Calculated properties

PET-OMat-S (machine-learned potential) predicts that δ-WC (-2% biaxial strain in the (0001) plane) has an E(ε) − E(0) of 22.91 meV/atom and an average in-plane stress (tensile positive) of -18.00 GPa.